DFT results

the gas-phase dissociative ionization e⁻ + IrO2Br → IrOBr + O⁺ + 2 e⁻; PBE0-D3(BJ)//ωB97X-D3(BJ) (remark: not checked against measurements); thermochemical threshold E_th(0 K) 18.73 eV
amorphous In-Ga-Zn oxide (In:Ga:Zn = 1:3:2), Ga atom (neighbours O at 1.82, 1.83 and 1.83 Å; H at 1.69 Å; nearest metal Zn at 2.98 Å; 1.69 Å from the defect) at an O vacancy holding two H (charge +2; as one H on metal and a hydroxyl; the missing O was bonded to 2 In, 1 Ga and 1 Zn; nearest metals Ga at 1.7 Å, In at 2.2 Å, Zn at 2.6 Å, In at 2.7 Å and Ga at 3.7 Å); LAK ΔSCF on r2SCAN geometries (remark: not checked against measurements; a learned potential made the glass; without the cell's charged background, about 0.2 eV higher per unit of positive charge); core-electron binding energy shift ΔCEBE of Ga 2p from the Ga mean in the defect-free film -0.11 eV